Calculated properties

[AM05] Ba₂FeBiO₆ (barium iron bismuth oxide) (space group Fm3̄m, No. 225) (remark: not the ground state): density of states within about 0.2 eV of the Fermi level = 0.175 states/eV per atom, spin polarisation near the Fermi level = -85.39 %, largest spin moment on one atom = 2.461 μB
[LDA] K₂MoF₆ (potassium molybdenum fluoride) (space group P3̄m1, No. 164): density of states within about 0.2 eV of the Fermi level = 0.786 states/eV per atom, spin polarisation near the Fermi level = 100 %, largest spin moment on one atom = 1.587 μB